DFT results

## rhombohedral ordered Ba0.75Ca0.25Pd2 (R3m)
DFT-r2SCAN results
bare intraband plasma frequency ħω_p: 2.25 eV
smallest principal value of unscreened ħω_p: 2.17 eV
position of the lowest plasmon resonance: 8.14 eV
α_s (opaque sample): 50 %
visible transmittance T_vis at a film thickness of 10 nm: 23 %
energy width ΔE of the hyperbolic window: 0.00 eV

## LaRhIrSnP (P4/nmm)
DFT-r2SCAN results
bare intraband plasma frequency ħω_p: 3.78 eV
smallest principal value of unscreened ħω_p: 3.04 eV
position of the lowest plasmon resonance: 16.37 eV
α_s (opaque sample): 50 %
visible transmittance T_vis at a film thickness of 10 nm: 32 %
energy width ΔE of the hyperbolic window: 0.00 eV

## tetragonal MgNd2Ge2 (P4/mbm)
DFT-r2SCAN results
bare intraband plasma frequency ħω_p: 2.50 eV
smallest principal value of unscreened ħω_p: 2.23 eV
position of the lowest plasmon resonance: 14.11 eV
α_s (opaque sample): 53 %
visible transmittance T_vis at a film thickness of 10 nm: 23 %
energy width ΔE of the hyperbolic window: 0.00 eV

## tetragonal NiCo3Sc4 (P4/mmm)
DFT-r2SCAN results
bare intraband plasma frequency ħω_p: 4.70 eV
smallest principal value of unscreened ħω_p: 4.63 eV
position of the lowest plasmon resonance: 13.77 eV
α_s (opaque sample): 49 %
visible transmittance T_vis at a film thickness of 10 nm: 30 %
energy width ΔE of the hyperbolic window: 0.00 eV

## SrSi (Cmcm)
DFT-r2SCAN results
bare intraband plasma frequency ħω_p: 2.26 eV
smallest principal value of unscreened ħω_p: 1.54 eV
position of the lowest plasmon resonance: 12.31 eV
α_s (opaque sample): 64 %
visible transmittance T_vis at a film thickness of 10 nm: 39 %
energy width ΔE of the hyperbolic window: 0.00 eV

## MgFeCoP2 (I-4m2)
DFT-r2SCAN results
bare intraband plasma frequency ħω_p: 3.60 eV
smallest principal value of unscreened ħω_p: 3.55 eV
position of the lowest plasmon resonance: 21.27 eV
negative of the ratio of the real to the imaginary part of the permittivity at 633 nm: 0.25
α_s (opaque sample): 50 %
visible transmittance T_vis at a film thickness of 10 nm: 34 %

## Zr6AgTe2 (P-62m)
DFT-r2SCAN results
bare intraband plasma frequency ħω_p: 2.06 eV
smallest principal value of unscreened ħω_p: 1.06 eV
position of the lowest plasmon resonance: 16.89 eV
α_s (opaque sample): 43 %
visible transmittance T_vis at a film thickness of 10 nm: 23 %
energy width ΔE of the hyperbolic window: 0.00 eV

## BaPdCu5P2 (P4/mmm)
DFT-r2SCAN results
bare intraband plasma frequency ħω_p: 3.67 eV
smallest principal value of unscreened ħω_p: 2.26 eV
position of the lowest plasmon resonance: 12.64 eV
α_s (opaque sample): 50 %
visible transmittance T_vis at a film thickness of 10 nm: 33 %
energy width ΔE of the hyperbolic window: 0.00 eV

## orthorhombic Zn2Ag3Sr3 (Cmcm)
DFT-r2SCAN results
bare intraband plasma frequency ħω_p: 3.35 eV
smallest principal value of unscreened ħω_p: 2.55 eV
position of the lowest plasmon resonance: 4.35 eV
above-plasmon transparency window width: 0.00 eV
negative of the ratio of the real to the imaginary part of the permittivity at 633 nm: 0.86
α_s (opaque sample): 30 %

## monoclinic SnIrP (P21/c)
DFT-r2SCAN results
bare intraband plasma frequency ħω_p: 3.16 eV
smallest principal value of unscreened ħω_p: 2.51 eV
position of the lowest plasmon resonance: 18.99 eV
α_s (opaque sample): 50 %
visible transmittance T_vis at a film thickness of 10 nm: 41 %
energy width ΔE of the hyperbolic window: 0.00 eV

## orthorhombic InZn3Ag4 (Immm)
DFT-r2SCAN results
bare intraband plasma frequency ħω_p: 7.36 eV
smallest principal value of unscreened ħω_p: 6.45 eV
position of the lowest plasmon resonance: 9.49 eV
negative of the ratio of the real to the imaginary part of the permittivity at 633 nm: 0.78
α_s (opaque sample): 21 %
visible transmittance T_vis at a film thickness of 10 nm: 17 %

## tetragonal Pt12Mg3Ge (P4/mmm)
DFT-r2SCAN results
bare intraband plasma frequency ħω_p: 4.55 eV
smallest principal value of unscreened ħω_p: 3.81 eV
position of the lowest plasmon resonance: 20.23 eV
negative of the ratio of the real to the imaginary part of the permittivity at 633 nm: 0.06
α_s (opaque sample): 36 %
visible transmittance T_vis at a film thickness of 10 nm: 14 %

## orthorhombic IrTaSi (Pnma)
DFT-r2SCAN results
bare intraband plasma frequency ħω_p: 1.95 eV
smallest principal value of unscreened ħω_p: 1.69 eV
α_s (opaque sample): 47 %
visible transmittance T_vis at a film thickness of 10 nm: 18 %
average interband dielectric loss factor ε″ over the 800–2500 nm band: 24

## tetragonal NbO2 (I41/amd)
DFT-r2SCAN results
bare intraband plasma frequency ħω_p: 5.03 eV
smallest principal value of unscreened ħω_p: 2.02 eV
position of the lowest plasmon resonance: 2.66 eV
above-plasmon transparency window width: 1.28 eV
α_s (opaque sample): 39 %
visible transmittance T_vis at a film thickness of 10 nm: 57 %

## tetragonal Ga3Pd4Y2Ge (P-4m2)
DFT-r2SCAN results
bare intraband plasma frequency ħω_p: 4.19 eV
smallest principal value of unscreened ħω_p: 2.55 eV
position of the lowest plasmon resonance: 13.39 eV
negative of the ratio of the real to the imaginary part of the permittivity at 633 nm: 0.70
α_s (opaque sample): 36 %
visible transmittance T_vis at a film thickness of 10 nm: 36 %

## orthorhombic Au5PdY6 (Cmmm)
DFT-r2SCAN results
bare intraband plasma frequency ħω_p: 5.11 eV
smallest principal value of unscreened ħω_p: 4.92 eV
position of the lowest plasmon resonance: 11.91 eV
negative of the ratio of the real to the imaginary part of the permittivity at 633 nm: 0.72
α_s (opaque sample): 37 %
visible transmittance T_vis at a film thickness of 10 nm: 59 %